Simulation summary

formula	symmetry	system	theory	remark	result
alpha-quartz silica	P3221, trigonal	B_Si–F_O, in the q = 0 charge state	r2SCAN	such values missed their lab check	initial-state O 1s binding-energy shift from the perfect crystal (one atom 3.2 Å from the defect's centre) -0.05 eV; initial-state Si 2p binding-energy shift from the perfect crystal (mean over 2 atoms 3.3 Å from the defect's centre) -0.02 eV; initial-state O 1s binding-energy shift from the perfect crystal (one atom 3.4 Å from the defect's centre) 0.19 eV; initial-state O 1s binding-energy shift from the perfect crystal (one atom 3.6 Å from the defect's centre) -0.08 eV; initial-state O 1s binding-energy shift from the perfect crystal (one atom 3.8 Å from the defect's centre, the lower in value of 2 sorts there) -0.03 eV; initial-state O 1s binding-energy shift from the perfect crystal (one atom 3.8 Å from the defect's centre, the higher in value of 2 sorts there) 0.13 eV
monoclinic HfO2	P21/c	Si on Hf's site, charge 0	r2SCAN	such values missed their lab check	initial-state O 1s binding-energy shift from the perfect crystal (one atom 3.4 Å from the defect's centre, the lower in value of 2 sorts there) 0.03 eV; initial-state O 1s binding-energy shift from the perfect crystal (one atom 3.4 Å from the defect's centre, the higher in value of 2 sorts there) 0.10 eV; initial-state O 1s binding-energy shift from the perfect crystal (one atom 3.5 Å from the defect's centre) 0.04 eV